DFT results

Cl in the symmetric tilt Σ3(111)/[1-10] GB of fcc Rh, X_Rh substitutional at the GB, distance to GB plane 2.2 Å, one X atom per 0.75 nm² by r2SCAN (remark: this method missed its lab check) -> segregation energy from a substitutional site in bulk Rh (negative if bound) -0.05 eV